DFT results

With optB88-vdW//r²SCAN+rVV10, we obtain for the reaction MoOCl(μ-O)* + H2 → MoHCl(OH)(μ-O)* on Si(100)-(2×1), with one H on each dimer atom, carrying the product of Si-H* + MoO2Cl2 → Si-MoO2Cl* + HCl (with one of its O inserted into a bond of the surface) (surface cell area 1.18 nm²) (remark: not checked against measurements; a barrierless path may exist; a spin crossing wasn't calculated; its electronic state is in doubt; the path was followed in a higher electronic state; the precursor's own reaction is doubtful) an activation barrier relative to the adsorbed state of 1.23 eV and a greatest barrier out of a local minimum on the reaction path of 1.88 eV.

Calculations on the reaction OctPO3H2 → C8H18O3P* + H* (by O-H scission; OctPO3H2 = octylphosphonic acid) on amorphous HfO2 surface bearing 6.7 OH groups per nm² (surface cell area 2.39 nm²) with optB88-vdW//r²SCAN+rVV10 (remark: r2SCAN+rVV10 missed its lab check on barriers; a lower path may exist; one patch of a glass that a learned potential made) yield an activation barrier relative to the adsorbed state of 0.05 eV and a saddle-point energy relative to the isolated reactants of -2.32 eV.

Calculations on the reaction C7H5O2* → C7H5O* + O* at a full inhibitor layer of benzoic acid (bound by PhCOOH → C7H5O2* + ½ H2; 5.6 per nm²) on clean (100) surface of TiN (surface cell area 1.78 nm²) with r²SCAN+rVV10 (remark: this method missed its lab check on layers' densities and losses) yield a ΔE‡ of 2.73 eV.

Calculations on the reaction C8H18O3P* → C8H17* + HO3P* at a full inhibitor layer of octylphosphonic acid (bound by OctPO3H2 → PC8H18O3* + ½ H2; 5.7 per nm²) on bare ruthenium(0001) (surface cell area 1.57 nm²) with optB88-vdW//r²SCAN+rVV10 (remark: r2SCAN+rVV10 missed its lab check on layers' densities and losses) yield a ΔE‡ of 2.97 eV.

Calculations on the reaction C2H5O* + H2O → EtOH + OH* at a full inhibitor layer of ethanol (bound by EtOH + OH* → C2H5O* + H2O; 5.7 per nm²) on wurtzite CoO(0001) with 5.7 bridging OH per nm² (a model of cobalt's native oxide) (1.40 nm² cell) with rev-vdW-DF2//r²SCAN+rVV10 (remark: r2SCAN+rVV10 missed its lab check on layers' densities and losses; includes a rearrangement of the surface; the reference surface relaxed to a lower form; this method nearly closes the oxide's gap) yield an activation barrier relative to the adsorbed state of 0.61 eV.

Calculations on the reaction Ru(PhEt)(Et-chd) → Ru(PhEt)* + Et-chd (with further changes of bonds; Ru(PhEt)(Et-chd) = (1-ethyl-1,4-cyclohexadiene)(ethylbenzene)ruthenium) on (101)-oriented α-cristobalite SiO2 with surface Si–H species at an areal density of 4.9 nm⁻² (surface cell area 1.63 nm²) with r²SCAN+rVV10 (remark: this method missed its lab check on barriers; a lower path may exist; from a constrained structure, not a true saddle) yield an activation barrier relative to the adsorbed state of 1.49 eV and a saddle-point energy relative to the isolated reactants of 0.86 eV.

Calculations on the reaction C4H12NSi* + H2O → C4H13NOSi + H* at a full inhibitor layer of bis(dimethylamino)dimethylsilane (bound by SiMe2(NMe2)2 + H* → SiC4H12N* + C2H7N; 2.0 per nm²) on amorphous MoO3 with 4.1 OH per nm² (a model of molybdenum's native oxide) (1.46 nm² cell) with rev-vdW-DF2//r²SCAN+rVV10 (remark: r2SCAN+rVV10 missed its lab check on layers' densities and losses; from a constrained structure, not a true saddle; one patch of a glass that a learned potential made) yield an activation barrier relative to the adsorbed state of 0.62 eV and a saddle-point energy relative to the isolated reactants of -0.13 eV.

With optB88-vdW//r²SCAN+rVV10, we obtain for the reaction Mo(cht)(CO)2* + H2 → MoH(CO)2(cht·H)* (and then MoC9H10O2 leaves to the gas) on AlN(0001), with NH2 on three in four of the top Al atoms and NH3 on the rest, carrying the product of Mo(cht)(CO)3 → Mo(cht)(CO)2* + CO (surface cell area 1.00 nm²) (remark: not checked against measurements; the polar slab has an unscreened field) an activation barrier relative to the adsorbed state of 1.48 eV, a saddle-point energy relative to the isolated reactants of 1.35 eV, an energy of the adsorbed products relative to the separated reactants of 0.20 eV, an overall reaction energy, separated reactants to separated products of 0.99 eV and a desorption energy E_des of the gas-phase product of 0.79 eV.

Calculations on the reaction C4H9S* → C4H9* + S* at a full inhibitor layer of butanethiol (bound by BuSH + OH* → C4H9S* + H2O; 3.8 per nm²) on native-oxide model for ruthenium consisting of a disordered RuO2 layer on Ru(0001) with 3.8 OH per square nanometre (surface cell area 1.57 nm²) with optB88-vdW//r²SCAN+rVV10 (remark: r2SCAN+rVV10 missed its lab check on layers' densities and losses; its electronic state is in doubt; one patch of a glass that a learned potential made) yield a ΔE‡ of 1.42 eV.

With optB88-vdW//r²SCAN+rVV10, we obtain for the reaction C4H9S* → C4H9* + S* at a full inhibitor layer of butanethiol (bound by BuSH → C4H9S* + H*; 5.1 per nm²) on clean C54-TiSi2(001) (surface cell area 1.57 nm²) (remark: r2SCAN+rVV10 missed its lab check on layers' densities and losses; the slab has a lower form) a ΔE‡ of 0.97 eV.

Calculations on the reaction MoCl5 → MoCl5* (between the inhibitors) at a full inhibitor layer of butanethiol (bound by BuSH → C4H9S* + ½ H2; 6.1 per nm²), less one molecule per cell, on bare tungsten(110) (surface cell area 1.48 nm²) with rev-vdW-DF2//r²SCAN+rVV10 (remark: not checked against measurements; the adsorbed precursor is ionized, so this holds only at about one per cell; the inhibitors move aside, over an unknown barrier; the reference layer relaxed to a lower form; the top may be a constrained point on the way into the layer) yield an activation barrier relative to the adsorbed state of 0.76 eV.

With RPBE//r²SCAN+rVV10, we obtain for the reaction Si(nPr)(OMe)3 → C6H15O3Si* + H* (by C-H scission; Si(nPr)(OMe)3 = trimethoxy(propyl)silane) on bare cobalt(0001) (surface cell area 1.47 nm²) (remark: r2SCAN+rVV10 missed its lab check on barriers) an activation barrier relative to the adsorbed state of 1.16 eV and a saddle-point energy relative to the isolated reactants of 1.82 eV.

Calculations on the reaction O-H* + Ru(C6H6)(chd) → O-Ru(chd)(C6H6·H)* (Ru(C6H6)(chd) = (benzene)(1,3-cyclohexadiene)ruthenium) on m-ZrO2(-111) hydroxylated with 4.5 bridging OH nm⁻² (surface cell area 1.33 nm²) with HSE06-D3(BJ)//r²SCAN+rVV10 (remark: r2SCAN+rVV10 missed its lab check on barriers; a higher saddle may lie on the way; a lower path may exist) yield an activation barrier relative to the adsorbed state of 2.39 eV and a saddle-point energy relative to the isolated reactants of 1.19 eV.

With rev-vdW-DF2//r²SCAN+rVV10, we obtain for the reaction WCl5 → WCl4* + Cl* on bare molybdenum(110) (surface cell area 1.12 nm²) (remark: r2SCAN+rVV10 missed its lab check on barriers; a lower path may exist; a structure isn't fully relaxed) an activation barrier relative to the adsorbed state of 0.03 eV and a saddle-point energy relative to the isolated reactants of -5.63 eV.

With optB88-vdW//r²SCAN+rVV10, we obtain for the reaction [C4H9O3P]H* + MoCl5 → [C4H9O3P]MoCl4* + HCl at a full inhibitor layer of butylphosphonic acid (bound by BuPO3H2 → PC4H10O3* + ½ H2; 5.2 per nm²), less one molecule per cell, on bare cubic TaN(100), distorted (surface cell area 1.54 nm²) (remark: not checked against measurements; a structure isn't fully relaxed; from a constrained structure, not a true saddle; the adsorbed precursor is ionized, so this holds only at about one per cell; the ideal slab's distortion is peculiar to this cell; the reference layer relaxed to a lower form; the true top may be higher) an activation barrier relative to the adsorbed state of 2.59 eV.

Calculations on the reaction O-H* + Ru(chd)(CO)3 → O-Ru(CO)3(chd·H)* (Ru(chd)(CO)3 = tricarbonyl(1,3-cyclohexadiene)ruthenium) on amorphous WO3 with 4.1 OH per nm² (a model of tungsten's native oxide) (1.46 nm² cell) with r²SCAN+rVV10 (remark: this method missed its lab check on barriers; a higher saddle may lie on the way; one patch of a glass that a learned potential made) yield an activation barrier relative to the adsorbed state of 0.71 eV and a saddle-point energy relative to the isolated reactants of -0.09 eV.